HISS gives O interstitial near the HfO2–Si(001) interface (0.9 Å into the amorphous HfO2 from interface 2, the lower (001) face of Si against HfO2, bonded to 1 Hf + 1 Si at charge 0, bonded to 1 Hf + 1 Si at charge -2) (remark: one site in one model; a metastable level in HSE06; its rebonding leaves an atom further out short of a bond; the same calculation in HSE06 missed its lab check) a Fermi energy relative to the Si VBM at which charge states -1 and -2 are equally stable of 0.44 eV. HISS gives a silicon vacancy (V_Si) in the vicinity of the Si(001)-Al2O3 interface (1.8 Å into the Si from interface 2, the lower (001) face of Si against Al2O3, at a site bonded to 4 Si) (remark: one site in one model; a metastable level in HSE06; includes a wider rearrangement of the stack; not converged with the cell's size; the same calculation in HSE06 missed its lab check) a Fermi energy relative to the Si VBM at which charge states +2 and +1 are equally stable of 0.57 eV. TASK gives the H interstitial near the interfaces of a ZrO2/SiO2/Si(001) gate stack (2.4 Å into the amorphous ZrO2 from interface 2, the first interface of SiO2 with ZrO2, bonded to 1 O at charge +1, bonded to 2 Zr at charge -1) (remark: one site in one model; not converged with the cell's size; the same calculation in HSE06 missed its lab check) a Fermi energy relative to the Si VBM at which charge states +1 and -1 are equally stable of 0.33 eV. TASK gives In_Si + H near the SiO2/Si(001) interface (model 3) (3.4 Å into the Si from interface 1) (remark: one site in one model; one charge is only metastable; the passivant doesn't stay bonded at the defect; its rebonding leaves an atom further out short of a bond; its depth differs with its charge; the same calculation in HSE06 missed its lab check) a Fermi energy relative to the Si VBM at which charge states 0 and -1 are equally stable of 1.60 eV and a Fermi energy relative to the Si VBM at which charge states 0 and -2 are equally stable of 1.27 eV. HSE06 hybrid DFT predicts that interstitial O near the interface of Si2N2O on Si(001) (0.6 Å into the Si from interface 2, bonded to 2 Si at charge 0, bonded to 2 Si at charge -2) (remark: one site in one model; one charge is only metastable; its rebonding leaves an atom further out short of a bond; the defect moves or rebonds away from this site; this method missed its lab check) has a Fermi energy relative to the Si VBM at which charge states 0 and -2 are equally stable of 2.02 eV, a trap depth below the Si conduction band, 0/-2 transition of -0.89 eV, a thermodynamic transition level ε(0/-2) relative to the valence band maximum of amorphous Si2N2O of 3.73 eV, an E_CBM(a-Si2N2O) − ε(0/-2) of 1.27 eV, a Fermi energy relative to the Si VBM at which charge states -1 and -2 are equally stable of -0.14 eV and a trap depth below the Si conduction band, -1/-2 transition of 1.27 eV. HSE06 hybrid DFT predicts that the H-decorated V_O near the interface of Hf0.5Zr0.5O2/SiO2/Si(001) (0.1 Å into the amorphous Hf0.5Zr0.5O2 from interface 2, the first interface of SiO2 with Hf0.5Zr0.5O2) (remark: one site in one model; one charge is only metastable; the passivant doesn't stay bonded at the defect; includes a wider rearrangement of the stack; its depth differs with its charge; this method missed its lab check) has a Fermi energy relative to the Si VBM at which charge states +1 and 0 are equally stable of 1.73 eV, a Fermi energy relative to the Si VBM at which charge states +1 and -1 are equally stable of 1.44 eV and a Fermi energy relative to the Si VBM at which charge states 0 and -1 are equally stable of 1.16 eV. HSE06 hybrid DFT gives B on Si's site with added H near the interface of Si4O5N2 on Si(001) (7.7 Å into the Si from interface 1) (remark: one site in one model; one charge is only metastable; the passivant doesn't stay bonded at the defect; this method missed its lab check) a Fermi energy relative to the Si VBM at which charge states -1 and -2 are equally stable of 1.38 eV. r2SCAN meta-GGA predicts that a Si vacancy near the interface of Si3N4 on Si(111) (0.7 Å into the Si from interface 1, at a site bonded to 1 N + 3 Si) (remark: one site in one model; the defect moves or rebonds away from this site; includes a wider rearrangement of the stack; the same calculation in HSE06 missed its lab check) has a Fermi energy relative to the Si VBM at which charge states +2 and +1 are equally stable of 0.12 eV. HSE06 hybrid DFT predicts that N on Si's site near the interface of pseudomorphic Si0.75Ge0.25 on Si(001) (0.3 Å into the Si from interface 1, at a site bonded to 4 Si) (remark: one site in one model; this method missed its lab check) has a Fermi energy relative to the Si VBM at which charge states 0 and -1 are equally stable of 0.88 eV and a trap depth below the Si conduction band, 0/-1 transition of 0.25 eV. r2SCAN meta-GGA predicts that an O vacancy near the interface of HfO2/SiO2 on Si(001) (2.3 Å into the amorphous SiO2 from interface 3, the second interface of SiO2 with HfO2, at a site bonded to 2 Si) (remark: one site in one model; one charge is only metastable; not converged with the cell's size; the same calculation in HSE06 missed its lab check) has a Fermi energy relative to the Si VBM at which charge states +1 and 0 are equally stable of -1.25 eV.